First-principles data

PBEsol gives Ca₂Pb₇F₁₈ [P4₂/mnm] a static dielectric constant κ of 21.6.
PBEsol gives Cd₃Si₈C₈ [P3m1] a net magnetization of 0.00 μB per atom.
r2SCAN gives SrGaGe [P6̄m2] a formation enthalpy of -0.62 eV atom⁻¹.
r2SCAN+rVV10 predicts that cadmium polonide [F4̄3m] has a formation enthalpy of -0.30 eV atom⁻¹.
r2SCAN+D4 predicts that zirconyl sulfate [Cmcm] has a net magnetization of 0.00 μB per atom.
r2SCAN gives Pm₂AuZn [P4/mmm] (remark: 4f moments left out) a net magnetization of 0.00 μB per atom.
r2SCAN gives RaAc2Te3S3 [Pmmn] (wavelength: 1064, thickness: 10) a ΔR between polarizations at 1064 nm of 75 points.
the Bethe-Salpeter equation (on r2SCAN's bands) gives Na₂PdO₃ [C2/m] a total oscillator strength of the first bright excitonic transition of 0.17 per nm³, a singlet–triplet exchange splitting of the lowest exciton of 427.7 meV, a first bright exciton's oscillator strength in its most strongly absorbed polarisation of 0.5 per nm³, a Bethe-Salpeter binding energy Eb of the first singlet exciton of 0.932 eV, an energy of the first bright exciton relative to the lowest singlet of 169 meV and an energy of the first non-dark singlet exciton relative to the lowest singlet of 0.000 meV.
r2SCAN predicts that HfReBeB [Amm2] has an E_compound − E_competing phases of 58 meV/atom and a density of states at the Fermi energy of 0.09 per eV per atom.
r2SCAN gives Ba2H3Br [P-3m1] a thermal pressure coefficient at 300 K (r2SCAN) of 2.13 MPa/K and a (∂T/∂P)_S at 300 K (r2SCAN) of 16.4 K/GPa.
r2SCAN+rVV10 gives NaLi(N₃)₂ [C2/m] a dn_avg/dP of 14.65 10⁻³ per GPa, a highest AO figure of merit for longitudinal acoustic waves of 15.17 10⁻¹⁵ s³/kg and a highest value of the Brillouin figure n⁷p²/(ρv) of 1444.1 10⁻⁹ m² s/kg.
r2SCAN with independent particles and r2SCAN's gap, where absorption reaches 1 per μm predicts that rock-salt CsF [Fm-3m] (gap: own, wavelength: 589, thickness: 500) (remark: by direct transitions alone, 0.38 eV above the indirect gap) has a photon energy at which the absorption coefficient reaches 1 μm⁻¹ of 6.52 eV.